Simulation summary

bare monoclinic-phase ZrO$_2$ ($\bar{1}$11) substrate, surface Zr atom (bonded to 6 O, and to Si of the adsorbate; 1.1 Å below the adsorbate-free surface's top heavy atom) beside the adsorbed product of the step SiCl3* → SiCl2* + Cl* (earlier: Si2Cl6 dissociates at its bond to SiCl3; SiCl3 = trichlorosilyl), surface concentration Γ = 0.75 nm⁻² by r²SCAN+rVV10 (remark: the product may have lower forms) → smallest bonded Zr–O distance 2.10 angstrom, Zr-O bond length (max) 2.27 angstrom, Zr(surface)-Si(adsorbate) bond distance 2.88 angstrom
amorphous In-Ga-Zn-O (In:Ga:Zn = 1:2:1), In atom (bonded to 5 O; 3.59 Å from the defect) at an O vacancy (charge 0; the missing O was bonded to 2 Ga and 1 Zn; nearest metals Ga at 1.6 Å, Ga at 1.9 Å, Zn at 2.6 Å, Ga at 3.0 Å and Ga at 3.1 Å) by LAK on r²SCAN geometries (remark: such values missed their lab check, which had only other elements; a learned potential made the glass) → QCC C_Q for In-115 -67 MHz
a-InZnO (In:Zn = 2:1), O atom (bonded to 4 In; 3.02 Å from the defect) at an O vacancy holding one H (charge +1; as H on metal; the missing O was bonded to 4 In and 1 Zn; nearest metals Zn at 2.1 Å, In at 2.3 Å, In at 2.3 Å, In at 2.5 Å and In at 2.7 Å) by LAK on r²SCAN geometries (remark: such values missed their lab check; a learned potential made the glass) → ¹⁷O quadrupolar coupling constant C_Q 2.88 MHz
amorphous SiO2 on amorphous InGaZnO4, O vacancy with added Cl (charge +1; 2.5 Å into the amorphous InGaZnO4 from the interface; nearest its centre are Cl at 0.0 Å, Zn at 2.4 Å and Ga at 2.7 Å) in a stack by PBEsol on HSE06 geometries (remark: atoms' shifts narrowly missed their lab check; one small model of the interface; includes a wider rearrangement of the stack) → initial-state Zn 2p XPS shift produced by the defect at a single atomic site 2.4 Å from its center 0.66 eV, initial-state Ga 2p XPS shift produced by the defect at a single atomic site 2.7 Å from its center 0.51 eV, initial-state In 3d XPS shift produced by the defect at a single atomic site 2.7 Å from its center 0.16 eV, initial-state In 3d XPS shift produced by the defect at a single atomic site 2.8 Å from its center 0.37 eV, initial-state O 1s XPS shift produced by the defect at a single atomic site 2.9 Å from its center 0.15 eV, defect-induced initial-state O 1s binding-energy shift for one atom 3.0 Å from the defect center (lower-valued of 2 site types at that distance) 0.24 eV
RhCl(CO)* dissociation to RhCl* + CO* on CO-precovered Rh(211) (5.6 CO nm⁻²), in-plane cell area 1.07 nm² by harmonic transition-state theory on rev-vdW-DF2 (remark: this method missed its lab check on clean surfaces' barriers; the saddle has no imaginary mode on a rigid slab; the saddle is mainly another motion than the bond's breaking) → log10(k$_{rev}$/s⁻¹) at 300 °C, per site at unit coverages 10.7
a-InGaO (In:Ga = 1:5), O atom (bonded to 1 In and 2 Ga; 2.83 Å from the defect) at interstitial H (charge -1; as H on metal; nearest metals Ga at 1.5 Å, Ga at 2.7 Å, Ga at 2.9 Å, In at 3.2 Å and Ga at 3.3 Å) by HSE06 on r²SCAN geometries (remark: such values missed their lab check; a learned potential made the glass; usually not the lowest form at this charge; includes a lasting rearrangement of the glass) → ¹⁷O quadrupolar coupling constant C_Q 6.21 MHz
H-terminated Ge(110) (one H per surface Ge atom), etch step Br2(g) → Br (on a further Ge and a further Ge) + Br (on a further H), with the surface's Ge-Ge and Ge-H parted, which frees HBr (the first reaction of Br2 near the Ge-Ge back bond of (*Ge)(*GeH)2GeH), simulation cell of 1.36 nm² by transition-state theory on HSE06-D3(BJ)//r²SCAN+rVV10 (remark: r2SCAN+rVV10 missed its lab check on barriers; another bond may react more easily) → common logarithm of the rate in s⁻¹ per empty site for crossing the barrier from the gas at 1 Torr and 25 °C -6.4, common logarithm of the rate in s⁻¹ per empty site for crossing the barrier from the gas at 1 Torr and 250 °C -2.9, common logarithm of the rate in s⁻¹ per empty site for crossing the barrier from the gas at 1 Torr and 600 °C -0.9, common logarithm of the rate coefficient in s⁻¹ for crossing the barrier from the adsorbed state at 25 °C -1.8, common logarithm of the rate coefficient in s⁻¹ for crossing the barrier from the adsorbed state at 250 °C 4.1, common logarithm of the rate coefficient in s⁻¹ for crossing the barrier from the adsorbed state at 600 °C 7.3
the reaction SiHCl3* → SiHCl2* + Cl* on Si/Ti-terminated Ti5Si3(0001) by RPBE//rev-vdW-DF2 (remark: not checked against measurements; the program warned about an electronic state) → reaction energy relative to isolated adsorbed species, without coadsorbate interactions -1.64 eV
amorphous hydrogenated silicon carbonitride (a-SiCN:H) containing 21 at.% hydrogen (Si$_{46}$N$_{32}$C$_{26}$H$_{28}$ model), reaction Si-C + H2 → Si-H + H-C of one molecule with one Si-C bond, at a typical Si–C linkage of 1.91 Å, target Si bonded to 2 N and 2 C, leaving C to 1 H and 3 Si, with Si–C–X angles of 97°, 112° and 127° by r²SCAN on r²SCAN+rVV10 geometries (remark: not checked against measurements; the glass is a bond-switching model; this glass's gap and easiest reactions may be those of defects) → E(pre-reaction complex) − E(empty glass) − E(free molecule) 0.04 eV
an O vacancy with added N near the interface of SiO2 on Si(001) (model 3), 1.8 Å into the amorphous SiO2 from interface 1 by HISS (remark: one site in one model; includes a wider rearrangement of the stack; the defect moves or rebonds away from this site; its depth differs with its charge; the same calculation in HSE06 missed its lab check) → defect level (+1/0) above E$_V$ of silicon 0.62 eV
amorphous In-Ga-Zn oxide (In:Ga:Zn = 1:3:2), O atom (bonded to 1 In, 1 Ga and 1 Zn; 2.47 Å from the defect) at interstitial H (charge -1; as H on metal; nearest metals In at 1.8 Å, In at 2.3 Å, Ga at 2.4 Å, Ga at 2.7 Å and Ga at 3.1 Å) by HSE06 on r²SCAN geometries (remark: such values missed their lab check; a learned potential made the glass; usually not the lowest form at this charge; includes a lasting rearrangement of the glass; the sign means little, as η is near 1) → ¹⁷O quadrupolar coupling constant C_Q -5.25 MHz
aqueous cleavage of the Ge-O bond of GeH2(GeH3)-OH (a cluster model of germanium) by OH⁻, plus 3 explicit H2O, etchant conc. 1 M, proceeding associatively by ωB97M-V/SMD//B3LYP-D4 (remark: this method missed its lab check) → reactant-complex free energy at 25 °C, referenced to the free reactants 16.9 kJ mol⁻¹, Gibbs energy of activation for TS1 measured from the separated reactants (Ge-O formation and H transfer, 25 °C) 39.7 kJ mol⁻¹, free energy ΔG of the reaction intermediate referenced to infinitely separated reactants (adduct, 25 °C) 31.8 kJ mol⁻¹, ΔG(TS2, Ge–O cleavage + H transfer) vs. separated reactants at 25 °C 41.0 kJ mol⁻¹, relative free energy of the product complex (PC) at 25 °C, with the sum of the isolated reactants set to zero 16.9 kJ mol⁻¹
TaSi2 (P6222), Cl trapped at a vacancy of Si, Cl next to 5 Ta and 7 Si by r2SCAN → energy quantum of the softest of the three localised chlorine vibrations with the host held fixed 27 meV, Cl vibrational energy ħω (middle of three modes, frozen host lattice) 33 meV, highest vibrational mode energy ħω of Cl (host atoms fixed) 33 meV
a (111) superlattice of rock-salt MgO and CaO, 2 and 2 cation planes in turn, stress-free, space group R-3m, pseudocubic axes a ≤ b ≤ c by PBEsol (remark: the same calculation in PBEsol on the r2SCAN+rVV10 structure missed its lab check) → electronic contribution to the permittivity along a 3.66, ε$_∞$ along b 3.66, optical-frequency dielectric constant for E ∥ c 3.66
scission of surface-bound Co(CO)$_3$(NO) into surface-bound Co(CO)$_2$(NO) and CO on Co(0001) by harmonic transition-state theory on RPBE//rev-vdW-DF2 (remark: the barrier may be far too high, as the top wasn't joined to the reactant; it probably has a faster way to split; no saddle, as the path falls straight to the products) → log10 of the reactive sticking coefficient at 300 °C -6.1
polar Pca2₁ ZrO$_2$ containing Zn on 3.12% of cation sites together with compensating O-site vacancies on 1.56% of O sites, (111) film, +2% biaxial strain, Zr$_{31}$ZnO$_{63}$ SQS cell, homogeneous polarization switching via Pbcm with O crossing the cation planes by PBEsol (remark: not checked against measurements) → polarisation switching barrier 140.3 meV per formula unit, energy of the switched state relative to the initial state, with the dopant sites unchanged -2.0 meV per formula unit, ½ΔP on switching, c-axis component 70.0 μC/cm2
monoclinic hafnium oxide (P2$_1$/c), Sr replacing Hf neighboring S replacing O (Sr$_{\mathrm{Hf}}$–S$_{\mathrm{O}}$), defect charge 0, O site with CN = 3, host d(O–Hf) = 2.04–2.14 Å by r2SCAN (remark: such values missed their lab check) → initial-state O 1s core-level binding energy shift relative to the pristine crystal for an atom 4.3 Å from the defect center 0.43 eV, initial-state O 1s core-level binding energy shift relative to the pristine crystal for an atom 4.8 Å from the defect center 0.38 eV
HZO (Pc), vacancy on the O sublattice neighboring Y replacing Hf (V$_{\mathrm{O}}$–Y$_{\mathrm{Hf}}$), polar orthorhombic phase, Hf and Zr in alternate (001) planes, charge 0, spin 1/2, on the O site with 2 Hf and 1 Zr at a mean 2.11 Å, about C1 symmetry, nucleus: O with 2 Hf at 2.02 to 2.21 Å and 1 Zr at 2.15 Å, 4.05 Å from the atom with the most spin by HSE06 → site-projected net spin of p character (PAW sphere) 0.009 electrons
the aqueous cleavage of the Si-O bond of SiF3-OSi(OH)3 (a cluster model of SiO2) by F⁻, 4 further explicit waters, etchant at 1 mol/L, associative path by LC-ωPBE-D3(BJ)/SMD//B3LYP-D4 (remark: this method missed its lab check) → overall free-energy barrier ΔG‡ (25 °C, largest climb from the reactants or any earlier minimum) 37.1 kJ mol⁻¹, per-bond log10 TST rate (rate in s⁻¹) for 1 M etchant at T = 25 °C 6.3
SiHCl$_3$* scission to SiHCl$_2$* + Cl* on Si-terminated CoSi$_2$ (111) precovered by 9.0 Cl nm⁻², in-plane cell area 1.12 nm² by harmonic transition-state theory on optB88-vdW//rev-vdW-DF2 (remark: the same calculation in rev-vdW-DF2 missed its lab check on clean surfaces' barriers; the surface itself rearranges; the barrier may be too high, as the path starts above the reactants' lowest state; the saddle has no imaginary mode on a rigid slab; may include a further rebuilding of the surface; the saddle is mainly another motion than the bond's breaking) → log10 of the forward rate coefficient in s⁻¹ at 200 °C -28.2, log10 of the forward rate coefficient in s⁻¹ at 300 °C -21.2, log10 of the forward rate coefficient in s⁻¹ at 400 °C -16.3
wurtzite AlN (P63mc), B on Al's site next to Ge on Al's site, charge +1, Cs symmetry, local vibrational mode: the 2nd highest of 2, in a phonon gap by r2SCAN (remark: its lab check passed, but had no case like this) → harmonic wavenumber 596 cm^-1, harmonic local-mode frequency with boron-10 substituted for the defect's boron-11 atom 600 cm^-1
non-crystalline WO$_3$, reaction W-O + H2S → W-SH + H-O of one molecule with one W-O bond, a single typical 1.81 Å bond between the attacked W (bound to 4 O) and the leaving O (bound to 2 W, bond angle 124°) by PBE0-D3(BJ) on r²SCAN+rVV10 geometries (remark: not checked against measurements; a learned potential made the glass; its cells are open ones, with large voids; the search is unsure in glasses with a metal) → E(pre-reaction complex) − E(empty glass) − E(free molecule) -0.54 eV
diamond cubic silicon (Fd$\bar{3}$m), substitutional Al neighboring substitutional Al (Al$_{\mathrm{Si}}$–Al$_{\mathrm{Si}}$), total magnetic moment 0 μB for q = 0 and 1 μB for q = -1 by DD-r²SCAN → (0/1−) CTL above the VBM 0.40 eV, (0/1−) CTL below the CBM 0.75 eV
Zr (P63/mmc), Os migration by the vacancy mechanism, on Zr's site, paired with a vacancy of Zr by PBEsol on r²SCAN geometries (remark: the same calculation in r2SCAN missed its lab check on differences between solutes) → E$_a$ for diffusion, equilibrium c$_v$ 2.99 eV, E$_a$ for diffusion at constant c$_v$ 0.81 eV